Computed values

Formula, Case, Method, Remark, Integrated s spin density within the atom's PAW sphere [electrons], l = 1 projected spin population in the atom's PAW augmentation sphere [electrons], d component of the site-projected spin magnetisation (PAW sphere) [electrons]
amorphous InGaZnO4, "In atom (neighbours O at 2.09, 2.10, 2.18, 2.18 and 2.21 Å; nearest metal Zn at 3.26 Å; 4.86 Å from the defect) at an O vacancy (charge +1; the missing O was bonded to 2 In and 1 Ga; nearest metals In at 2.1 Å, In at 2.2 Å, Ga at 3.0 Å, In at 3.2 Å and Ga at 3.5 Å)", LAK on r²SCAN geometries, a learned potential made the glass; it may ionize in a larger cell; this form is never the stable one in HSE06, 0.007, 0.004, 0.001